Simulation summary

DFT-r2SCAN run on missing O atom with H added, near the boundary of amorphous Al2O3 on amorphous InGaZnO4, at a depth of 2.5 Å in amorphous InGaZnO4 from interface 2 (remark: one site in one model; the defect moves or rebonds away from this site; a lower state of another sort isn't counted; a lower structure may be missing; the passivant doesn't stay bonded at the defect; includes a wider rearrangement of the stack; not checked against measurements) finished: E_bind (> 0 if bound) relative to interstitial H 4.7 Å into amorphous InGaZnO4, E_F at VBM (a-InGaZnO4) = -0.75 eV, binding energy (positive if bound) relative to interstitial H 4.7 Å into the amorphous InGaZnO4, Fermi level at mid-gap of amorphous InGaZnO4 = -0.75 eV, E_bind (> 0 if bound) relative to interstitial H 4.7 Å into amorphous InGaZnO4, E_F at CBM (a-InGaZnO4) = -0.75 eV